First-principles data

We ran HSE06 hybrid DFT on Fe2 O4 Pb1 (P1, #1) and found that its computed bandgap is 4.14 eV.

We ran r2SCAN meta-GGA on Cu3 O5 Ru1 (P2$_{1}$/c, #14) and found that its computed bandgap is 0.47 eV.

When Ba3LaWAs5 (P-1) is calculated with r2SCAN meta-GGA, the computed bandgap is 0.55 eV.

We ran r²SCAN+rVV10 on Ag2 In1 O6 Sb1 (Pnma, #62) and found that its computed bandgap is 0.00 eV.

When chalcopyrite MgGeSb$_{2}$ is calculated with G0W0 with spin-orbit coupling, the computed bandgap is 0.94 eV.

We ran r²SCAN+rVV10 on Bi1 Co3 (P2$_{1}$/c, #14) and found that its computed bandgap is 0.00 eV.

When Pt1 Sb4 Zr2 (Cmcm, #63) is calculated with r²SCAN+rVV10, the computed bandgap is 0.00 eV.

When beta-Nb$_{2}$N is calculated with r2SCAN meta-GGA, the computed bandgap is 0.00 eV. In experiments on Nb2N (phase not stated), the band gap is 0 eV (a metal, no gap).

When zinc-blende AlP (F-43m, #216) is calculated with r2SCAN meta-GGA, the computed bandgap is 1.93 eV. As measured, AlP (F-43m) has a band gap of 2.49 eV (300 K, indirect).

We ran r2SCAN meta-GGA on Gd2 O5 Zn2 (I-42d, #122) and found that its computed bandgap is 2.32 eV.

We ran r2SCAN meta-GGA on Ca2 O5 Ru1 (P-1, #2) and found that its computed bandgap is 0.68 eV.

We ran DD-r²SCANH with spin-orbit coupling on B2 O6 Sr1 Zr1 (P-31c, #163) and found that its computed bandgap is 8.23 eV.

We ran r²SCAN+rVV10 on Ba1 Te4 Y2 (Cm, #8) and found that its computed bandgap is 1.21 eV.

We ran r2SCAN meta-GGA on Hf7ZrC8 (Fm-3m) and found that its computed bandgap is 0.00 eV.

We ran HSE06 hybrid DFT on Ba1 Na1 O6 Os1 Re1 (F-43m, #216) and found that its computed bandgap is 0.69 eV.

We ran r2SCAN meta-GGA on As4 Ba1 Ga2 La2 (P-1, #2) and found that its computed bandgap is 0.09 eV.

When B1 Mo3 (P-31m, #162) is calculated with r2SCAN meta-GGA, the computed bandgap is 0.00 eV.

When Hf7 O16 Si1 (P1, #1) is calculated with HSE06 hybrid DFT, the computed bandgap is 6.10 eV.

When Al1 La2 Mn1 Si2 (P-3m1, #164) is calculated with r2SCAN meta-GGA, the computed bandgap is 0.00 eV.

When NbVO5 (C2/m) is calculated with DD-r²SCANH with spin-orbit coupling, the computed bandgap is 3.69 eV.

When Cu3 O6 Os1 (Ia-3, #206) is calculated with r²SCAN+U, the computed bandgap is 0.00 eV.

When I1 Sc1 Te1 (Pmmn, #59) is calculated with r²SCAN+rVV10, the computed bandgap is 0.95 eV.

We ran HSE06 hybrid DFT on Cu2 O4 Si1 (I4$_{1}$/a, #88) and found that its computed bandgap is 3.58 eV.

When Sc2Be6C4O (R-3m) is calculated with r2SCAN meta-GGA, the computed bandgap is 0.49 eV.

When C1 F1 Ga1 O3 (P2$_{1}$/c, #14) is calculated with r²SCAN+rVV10, the computed bandgap is 4.95 eV.

We ran r2SCAN meta-GGA on CuNbO4 (Pbcm) and found that its computed bandgap is 0.60 eV.

When Ba1 Ge1 O6 Te1 (P312, #149) is calculated with r2SCAN meta-GGA, the computed bandgap is 3.93 eV.

When LaNiB (C2/m) is calculated with r2SCAN meta-GGA, the computed bandgap is 0.00 eV.

When Fe1 O2 Zn1 (Pna2$_{1}$, #33) is calculated with r²SCANh, the computed bandgap is 0.24 eV.

When As2 S1 Se1 Te1 (P2$_{1}$/m, #11) is calculated with HSE06 hybrid DFT, the computed bandgap is 0.91 eV.

We ran r²SCAN+rVV10 on Ga1 Sb1 Se5 Sn1 (P3m1, #156) and found that its computed bandgap is 0.00 eV.

When Ba2 Cu2 Se3 (Cm, #8) is calculated with r2SCAN meta-GGA, the computed bandgap is 1.44 eV.